Compound; Space group; System; Functional; Remark; Surface energy per unit area [J m-2]
tetragonal LaCoSi; P4/nmm, no. 129; (001) slab, NM calculation; PBE; -; 0.36
trigonal Mg3Ti2O5; P-3m1, no. 164; (10-13) slab; r²SCAN; may be polar; 1.28
trigonal WB3; P-3m1, no. 164; (10-10) slab; r²SCAN; -; 3.17
hexagonal CaLaNi4; P6_3mc, no. 186; (0001) slab, NM calculation; r²SCAN; -; 1.04
tetragonal BaPtSn3; I4mm, no. 107; (112) slab; r²SCAN; -; 0.65
trigonal Ta6N2H; P-31m, no. 162; (21-31) slab; r²SCAN; -; 2.50
orthorhombic AuIn; Cmcm, no. 63; (110) slab; r2SCAN+rVV10; -; 0.88
rock-salt LuS; -; (100) slab; r2SCAN+rVV10; -; 0.85
trigonal LiBaPt2Al2; P-3m1, no. 164; (01-12) slab; r2SCAN+rVV10; -; 1.08
ZrAlSi; I41/amd; (110) surface; r²SCAN; -; 1.59
cubic LiLa2Ru; Fm-3m, no. 225; (331) slab; r2SCAN+rVV10; -; 0.67
orthorhombic Pt2Si; Pnma, no. 62; (112) slab; r²SCAN; -; 1.43
B33 HfNi; Cmcm; (010) surface, no spin; r²SCAN; -; 1.81
LiNi2P2; I4/mmm; (001) surface, no spin; PBE; -; 0.88
hexagonal TiMoN2; P6_3/mmc, no. 194; (20-23) slab; r²SCAN; -; 1.27
BaCu2; P6/mmm; (10-12) surface; PBE; -; 0.65